Simulation summary

formula, symmetry, case, expt., method, result
Na8O8H6, P-1, -, -, r²SCAN+rVV10, bulk modulus B 37 GPa
ScCuLa2O6, P21/c, -, -, r2SCAN, ρ 6.41 g cm⁻³; E_compound − E_competing phases 48 meV per atom; cohesive energy (E_coh) 6.28 eV atom⁻¹
KSrSc6Au8Ge8, P31m, -, -, r2SCAN, cell volume per atom 20.4 A^3/atom
Hf2CsN3, I4/mmm, -, -, r2SCAN, cell volume per atom 16.1 A^3/atom
wurtzite BP, -, -, "BP (cubic, F-43m): formation enthalpy -27.6 kcal/mol (298 K)", r2SCAN, ΔHf -0.47 eV atom⁻¹
Ag3Zr, I4/mmm, -, -, r2SCAN, bulk modulus B 118 GPa
SnRh4Co4Mn4Sb3, P-43m, -, -, r2SCAN, shear modulus of elasticity 74 GPa; modulus of elasticity 194 GPa
TiGe4Te5, Cm, -, -, r²SCAN+D4, total magnetic moment per atom 0.00 μ_B/atom
Co4GaGeAs2, Pm, -, -, r²SCAN+rVV10, shear modulus of elasticity 96 GPa; modulus of elasticity 239 GPa
K6Bi2O, C2/m, (11-1) surface, -, r²SCAN+rVV10, surface energy σ 0.31 J m-2
Ni2TiSi2O8, P-1, -, -, r²SCAN+U, ΔHf -2.52 eV atom⁻¹
SnPd6Gd, Fm-3m, (111) facet, -, RPBE, H adsorption energy (RPBE) -0.51 eV; O adsorption energy (RPBE) 0.39 eV; RPBE adsorption energy difference E_ads(H) − E_ads(O) -0.91 eV
TaZrO3F3, Pnma, -, -, r2SCAN, shear modulus of elasticity 59 GPa; modulus of elasticity 150 GPa
Zn2Sc2O5, R3m, -, -, r2SCAN, total magnetic moment per atom 0.00 μ_B/atom
AgHF2, P4/mbm, (001) surface, -, r2SCAN, ionisation energy 6.95 eV
Ti15Ca16TeO48, P-1, NSP calculation, -, r²SCANh, ρ 4.17 g cm⁻³